Computed values

Within r2SCAN-L, S1 Sb3 Sc1 Se4 Te1 [Pm, #6] (remark: doubtful: it includes the strain energy of another functional's geometry) is found to have an E_mix (ref. ScSb3Se4Te2 and ScSb3Se4S2, both Pm) of 22.96 meV atom⁻¹.